Computed values

| formula | symmetry | case | functional | remark | result |
|---|---|---|---|---|---|
| tantalum sulfide (Ta2S5) | No. 59 | (010) face, 7.3 Å film | PW91 | doubtful | work function 5.28 eV |
| CoCrS2Br2 | No. 25 | two-dimensional crystal, 1 layer | LDA | doubtful: it includes the strain energy of another functional's geometry | heat of formation -0.73 eV/atom |
| platinum nickel silicide (PtNiSi2) | No. 26 | (010) face, 11.6 Å film | LDA | - | calculated electronic band gap 0.00 eV |
| WMoSTe3 | No. 156 | bromine at the sulfur position, under +2.4% of biaxial strain in the (0001) plane (on the ordered crystal's own axes), 1 in 4 | HSE | doubtful | total magnetization of the cell 1 μ_B |